We ran optB88-vdW//rev-vdW-DF2 on the surface reaction SiBr2I(a) → SiBrI(a) + Br(a) on the Si termination of hexagonal MoSi2(10-11) (remark: the same calculation in rev-vdW-DF2 missed its lab check; the surface itself rearranges) and found that its forward activation barrier from the adsorbed reactant is 0.30 eV.
When the reaction Mo(HCl)(NH2)Cl2* → Mo(NH2)Cl2* + HCl* on Mo/N-terminated β-Mo2N(001) is calculated with optB88-vdW//rev-vdW-DF2 (remark: the same calculation in rev-vdW-DF2 missed its lab check; the barrier may be far too high, as the path may not begin at the reactant's lowest pose; further bonds break past the saddle), the forward activation barrier from the adsorbed reactant is 0.59 eV.
We ran r2SCAN+rVV10//rev-vdW-DF2 on the reaction HfN* → Hf* + N* on Hf/N-terminated HfN(100) (remark: the same calculation in rev-vdW-DF2 missed its lab check; the program warned about an electronic state) and found that its forward activation barrier from the adsorbed reactant is 3.11 eV.
We ran RPBE//rev-vdW-DF2 on the reaction Rh(acac)3* → Rh(CH3C(O)CHC(CH2)O)(acac)2* + H* on Rh(111) precovered with 2.5 CH3 per nm² (1.57 nm² cell, acac: acetylacetonate) (remark: the search may have missed a lower arrangement of the layer; the reactant is unbound in this method, so this means little) and found that its forward activation barrier from the adsorbed reactant is 0.18 eV.